Computed values

When a substitutional sulfur dopant in cubic diamond (carbon) (+1 charge state, S = 1/2, near-C3v symmetry) is calculated with r2SCAN on HSE06 geometries, the net spin magnetization summed over all C sites is 0.64 electrons and the net spin magnetization summed over all S sites is 0.36 electrons.
When S on C's site next to vanadium (V, which isn't a vacancy) on Si's site in 4H-SiC (space group P63mc) (4H polytype, charge +2, spin 1/2, on the quasi-cubic site of C and the quasi-cubic site of Si, about Cs symmetry) is calculated with PBEsol on HSE06 geometries, the net spin magnetization summed over all C sites is 0.07 electrons, the net spin magnetization summed over all S sites is 0.01 electrons, the net spin magnetization summed over all Si sites is 0.09 electrons and the net spin magnetization summed over all V sites is 0.83 electrons.